rhombohedral Ti2Ru4PtAl3 (space group R3m), +1.5% [0001] uniaxial strain by r2SCAN → average DOS within approximately ±0.2 eV of the Fermi level 0.330 states/eV per atom, ΔE vs. the undeformed cell 2.590 meV atom⁻¹, tension-positive uniaxial stress 4.195 GPa
In2Al2N3Sb (space group P3m1), at 0.5 GPa by r2SCAN+D4 → average DOS within approximately ±0.2 eV of the Fermi level 0.122 states/eV per atom
3R-TaSe2 (space group R3m) by r2SCAN+rVV10 → average DOS within approximately ±0.2 eV of the Fermi level 0.752 states/eV per atom, mean carrier speed at the Fermi energy 2.759 10⁵ m/s
HfZrN2 (space group R3m) by PBEsol → average DOS within approximately ±0.2 eV of the Fermi level 0.339 states/eV per atom, mean carrier speed at the Fermi energy 6.309 10⁵ m/s, direction-averaged Drude plasma frequency 5.155 eV, unscreened plasma energy in the basal plane 5.159 eV, ωp ∥ c 5.148 eV, directionally averaged resistivity–mean free path product 12.62 10⁻¹⁶ Ω m²
rhombohedral MnPd (space group R-3m) by LDA (remark: not the ground state) → average DOS within approximately ±0.2 eV of the Fermi level 0.812 states/eV per atom, mean carrier speed at the Fermi energy 4.314 10⁵ m/s, spin polarization near the Fermi level -43.99 %, maximum site-projected spin moment 3.708 μ_B [measured: MnPd (P4/mmm): ordered moment = 4.4 μB (for Mn, neutron diffraction)]
L11 PtPd (space group R-3m), -3% biaxial strain in the (0001) plane, other dimensions held by PBE → average DOS within approximately ±0.2 eV of the Fermi level 1.767 states/eV per atom, mean carrier speed at the Fermi energy 3.585 10⁵ m/s, ΔE vs. the undeformed cell 47.36 meV atom⁻¹, direction-averaged in-plane stress σip (positive for tension) -18.29 GPa
cubic tin monotelluride (space group Fm-3m), at the lattice parameters of GeTe by PBEsol (remark: doubtful) → average DOS within approximately ±0.2 eV of the Fermi level 0.119 states/eV per atom
Nb2V2CN3 (space group Imm2), -1.5% uniaxial strain along [001] by PBE → average DOS within approximately ±0.2 eV of the Fermi level 0.489 states/eV per atom